| Formula | Space group | Method | Result |
|---|---|---|---|
| BaSrTi2O6 | I4mm | DFT-PBE | ρ 5.398 g/cm3; mean NN distance 2.082 Å; lattice parameter along the a axis 5.607 Å; unit-cell edge length c 8.155 Å; Ba–neighbour distance averaged over the 12 closest atoms 2.832 Å; Sr–neighbour distance averaged over the 12 closest atoms 2.834 Å |
| InGaSbAs | Pm | DFT-PBE | ρ 5.290 g/cm3; mean NN distance 2.632 Å; lattice parameter along the a axis 7.601 Å; unit-cell parameter b 4.387 Å; unit-cell edge length c 14.57 Å; β (conventional cell) 99.91 ° |